Ir₄Ga₃Si [Im3̄m] by DFT (r2SCAN) (remark: the magnetic order is undecided) => largest local moment 0.23 μB, saturation magnetization 0.10 T, abs((N_↑ − N_↓)/(N_↑ + N_↓)) at E_F 61 %, energy change from FM to the most stable non-FM ordering 4 meV per magnetic atom
CaBe2Ge2-type LaNi₂As₂ by DFT (PBE) => formation energy -0.87 eV atom⁻¹
Si: silicon with 1 C, 1 O and 2 Si added, structure af7629 by DFT (r2SCAN) => ΔE vs. initial structure -1.28 eV
4H-SiC, doped with 10^20.5 cm⁻³ Al, grown at 2200 °C with anion share 0.8 and 10^−4 bar of hydrogen, annealed at 1675 °C by r2SCAN (remark: hydrogen from H2 or its compound with the anion, whichever gives it the lower chemical potential) => decimal logarithm of the hole number density per cubic centimetre 20.50, log₁₀(solubility/cm⁻³) 20.62, thermodynamic supersaturation -0.124 eV
SiO2: α-quartz with 2 F and 2 H added, and 1 O removed, in charge state +2, structure 9a6778 by PBEsol => ΔE vs. initial structure -0.92 eV
contact with 2 atomic layers of AlP sandwiched between Pt and GaP(110) by DFT (PBEsol) => log10 of the midgap density of states 13.67 per eV and cm², ideal work of adhesion 2.06 J m-2
PbThI6 [P-31c] by DFT (r2SCAN) => calculated minimum direct band gap 2.92 eV
Pb₂(BF₄)F₃ [Cm], (010) surface plane by HSE06, with the vacuum from r2SCAN+rVV10 => HSE06-calculated ionization energy (IE) 8.85 eV, E_vac − E_CBM (HSE06, most stable face) 2.16 eV